First-principles data

Crystal, System, Method, Remark, Result
amorphous In-Ga-Zn-O (In:Ga:Zn = 1:4:1), "O atom (of a hydroxyl; neighbours Ga at 2.01 Å (which has 5 O), Ga at 2.12 Å (6 O), In at 2.26 Å (5 O); H at 0.989 Å; 0.99 Å from the defect) at interstitial H (charge +1; as a hydroxyl; nearest metals Ga at 2.4 Å, Ga at 2.5 Å, Ga at 2.6 Å, Ga at 2.6 Å and In at 2.7 Å), 1 eV smearing, energy calibration from the experimental ZnO peak position", LAK with a full core hole on r2SCAN geometries, not checked against measurements; a learned potential made the glass, "O K-edge absorption cross section at the 1st of 3 peaks 1.39 Mb; peak absorption cross section at the oxygen K edge (2nd peak out of 3) 0.85 Mb; O K-edge XAS peak height (absolute cross section, 3rd of 3 peaks) 0.77 Mb"
an O vacancy with added 2 H near the interface of SiO2 on the polar faces of 4H-SiC, "0.7 Å into the amorphous SiO2 from interface 2, the C face, (000-1), of 4H-SiC against SiO2", HSE06 hybrid DFT, one site in one model; not checked against measurements, "binding energy of 2 H relative to free atoms (positive = bound), in charge state 0 before and after 6.47 eV; binding energy (positive if bound) relative to 2 free H atoms (Fermi level at the VBM of 4H-SiC) 6.47 eV; binding energy (positive if bound) relative to 2 free H atoms (Fermi level at mid-gap of 4H-SiC) 6.47 eV; binding energy (positive if bound) relative to 2 free H atoms (Fermi level at the CBM of 4H-SiC) 6.47 eV"
gas-phase dissociative ionization e⁻ + PtCl2(PMe3) → PtCl(PMe3)⁺ + Cl + 2 e⁻, -, PBE0-D3(BJ)//ωB97X-D3(BJ), not checked against measurements, thermochemical threshold Eth(0 K) 10.95 eV
Zr adatom on free-standing 1H-MoTe2 monolayer with a Mo monovacancy, -, r2SCAN+rVV10, not checked against measurements; leaving the opening costs more, "permeation barrier across the sheet, referenced to the lowest-energy site 6.43 eV"
the reaction TaCp(CO)4* + H* → Ta(CO)4* + CpH* on N-terminated ε-TaN(10-11), -, optB88-vdW//rev-vdW-DF2, "the same calculation in rev-vdW-DF2 missed its lab check; only an estimate, as no saddle converged", activation energy Ea (reference: reactants adsorbed separately) 0.80 eV
SiH4* dissociation into SiH3* and H* on the Si-terminated (112) surface of tetragonal WSi2 with 8.0 preadsorbed Cl atoms per nm², in-plane cell area 1.24 nm², harmonic transition-state theory on r2SCAN+rVV10//rev-vdW-DF2, the same calculation in rev-vdW-DF2 missed its lab check on clean surfaces' barriers; the layer has a lower arrangement that the search missed; the surface itself rearranges; counts from the reactant's rearranged layer; may include a further rebuilding of the surface, "log₁₀ of the reaction probability per gas-surface collision at 300 °C, without blocking by the layer -15.1"
amorphous In-Ga-Zn oxide (In:Ga:Zn = 2:1:3), "O atom (neighbours Ga at 1.88 Å (which has 5 O), In at 2.19 Å (6 O), In at 2.22 Å (6 O), In at 2.29 Å (6 O)), defect-free, quenched sample 5, 1 eV broadening, energy scale calibrated to ZnO's measured peak", LAK with a full core hole on r2SCAN geometries, such values missed their lab check; a learned potential made the glass, X-ray absorption onset E_onset at the O K edge (0.25 Mb criterion) 532.02 eV; centre of gravity of the oxygen K-edge X-ray absorption spectrum over 528–548 eV 538.60 eV; O K-edge XAS peak position (1st of 2 peaks) 533.8 eV; O K-edge absorption peak energy (2nd of 2 peaks) 539.6 eV
ZrO2/SiO2 on Si(001), O atom (bonded to 2 Si at 1.64 Å with an angle of 149°; 1.6 Å from the defect's centre; at the Si/SiO2 interface at the channel's lower face) at a Si dangling bond (backed by two Si and one O) (charge 0; spin moment 1 μB; 0.5 Å into the Si from the Si/SiO2 interface at the channel's lower face) in a stack, HSE06 ΔSCF, atoms' shifts narrowly missed their lab check; one small model of the interface; the mean of any spin-split line, O 1s core-level shift (CLS) referenced to the mean binding energy within the a-SiO2 on the channel's upper side in the absence of the defect -1.25 eV